Computed values

Q: What does MGGAC give for PdNi₂Si₂ (space group P4/mbm)?
A: The density of states within about 0.4 eV of the Fermi energy is 0.166 states/eV per atom.

Task: estimate the N12 result for Ti3Mo2Si3 (space group Amm2).
Answer: density of states within about 0.4 eV of the Fermi energy 0.795 states/eV per atom

Q: What does GGA-PBEsol give for Zr incorporated on the Ta sublattice (12-fold site) in Ta₃B₂ (space group P4/mbm) (on 1 of 24 sublattice sites) (remark: doubtful: the average over energy may be far from the value at the Fermi level itself, and can even change the other way)?
A: The density of states within about 0.4 eV of the Fermi energy is 0.315 states/eV per atom.

Q: What does OFR2 give for Ti₂HfIr₂CoAlGa (space group I2₁2₁2₁)?
A: The density of states within about 0.4 eV of the Fermi energy is 0.731 states/eV per atom.

Q: What does HSE06 hybrid DFT give for Ti₂TaCo₃ (space group P4/mmm)?
A: The density of states within about 0.4 eV of the Fermi energy is 0.641 states/eV per atom.

Task: estimate the rev-vdW-DF2 result for Sn incorporated on the As sublattice (next to 4 Ga) in Ga₃Al₂N₃As₂ (space group R3m) (x_Sn = 25%).
Answer: density of states within about 0.4 eV of the Fermi energy 0.184 states/eV per atom

Task: estimate the r2SCAN meta-GGA result for a neutral missing Co atom in Mg₂RuCoSb₂ (space group C2/c) (supercell of 24 atoms).
Answer: density of states within about 0.4 eV of the Fermi energy 0.508 states/eV per atom, DOS spin polarization near EF 2.86 %, cell spin magnetic moment 2.244 μB and highest spin magnetic moment among all atomic sites 0.918 μB

Task: estimate the vdW-DF-C09 result for a neutral H interstitial defect in Nb₂IrRh (space group P4/mmm) (supercell of 32 atoms).
Answer: density of states within about 0.4 eV of the Fermi energy 0.797 states/eV per atom